DFT results

orthorhombic SnPtO4 (100) surface [Cmmm], 9.8 Å film / BEEF-vdW / surface energy: 1.37 J/m²
rhombohedral Mg8Ag6Sn (11-20) surface [R-3], 8.0 Å film / LDA (remark: doubtful: it includes the strain energy of another functional's geometry) / surface energy: 0.97 J/m²
RuNi4 [I4/m], (110) surface, 4.0 Å film / PBEsol / surface energy: 2.86 J/m²
orthorhombic TiNbNi (010) surface [Ima2], 6.1 Å film / optB88-vdW (remark: doubtful: it includes the strain energy of another functional's geometry) / surface energy: 2.52 J/m²
Ru5Ni3 [P-6m2], (11-20) surface, 5.3 Å film / GAM (remark: doubtful: it includes the strain energy of another functional's geometry) / surface energy: 3.02 J/m²
trigonal AuAgCuIn (11-20) surface [P3m1], 8.9 Å film / HSE06 (remark: doubtful: it includes the strain energy of another functional's geometry) / surface energy: 0.61 J/m²
hexagonal CoIn8 (10-10) surface [P-62m], 13.5 Å film / r2SCAN / surface energy: 0.50 J/m²
orthorhombic IrAlO4 (100) surface [Cmmm], 6.2 Å film / PBEsol / surface energy: 2.10 J/m²
monoclinic Y3Cu4Zn2 (110) surface [C2/m], 11.6 Å film / r2SCAN / surface energy: 1.34 J/m²
trigonal PdAu3In3Sn3 (11-20) surface [P3m1], 6.7 Å film / PBEsol / surface energy: 0.81 J/m²
Ti2Ga3 [P4/m], (110) surface, 8.8 Å film / PBEsol / surface energy: 2.21 J/m²
monoclinic SnBiSe3 (010) surface [P21/m], 8.1 Å film / PET-OMat-S (machine-learned potential) / surface energy: 0.20 J/m²